Computed values

Q: What does LDA give for the (0001) surface of β-Si3N4 in P63/m (7.3 Å film)?
A: The electron affinity is 4.22 eV.
When Si3N4 (amorphous) is measured, the electron affinity is 2 eV.

Q: What does GGA-PBE give for neutral Vac(O) (site 3 of 4) in orthorhombic HfSn2GeO8 in Cmm2, no. 35 (periodic cell with 24 atoms)?
A: The mean outward shift of the defect site's first shell of neighbours is -0.152 Å and the largest shift of a host atom is 0.649 Å.

Q: What does GGA-PBEsol give for a (110)-oriented film of IrAl (ca. 11 Å thick)?
A: The work function is 5.14 eV.

Task: estimate the GGA-PBE result for the (0 0 1) rock-salt zirconium monocarbide surface in Fm-3m, no. 225 (11.7 Å slab).
Answer: work function 4.09 eV
When ZrC (Fm-3m) is measured, the work function is 3.8 eV.

Q: What does GGA-PBEsol give for the (1 1 0) zinc-blende tantalum monocarbide surface (8.5 Å slab)?
A: The density of states within about 0.2 eV of the Fermi level is 0.348 states/eV per atom.

Task: estimate the GGA-PBE result for Cu(Zn) (site 3 of 3) in monoclinic MgHg2Zn3S6 in Cm, no. 8 (site fraction 1/6).
Answer: lattice constant a 20.78 Å, lattice constant b 3.952 Å, lattice constant c 6.563 Å, mean distance from the doped site to its 4 nearest neighbours 2.306 Å and change in volume per atom -1.005 %

Task: estimate the GGA-PBE result for the (10-10) hexagonal zirconium mononitride surface in P63/mmc, no. 194 (8.2 Å slab) (remark: doubtful: it includes the strain energy of another functional's geometry).
Answer: surface energy 1.51 J/m²

Task: estimate the HSE06+D3(BJ) result for K substituting for Sr in SrCeO3 in P3m1 (1 in 6).
Answer: computed widest gap near the Fermi level 3.267 eV, computed gap between filled and empty levels 0.000 eV and largest spin moment on one atom 0.122 μB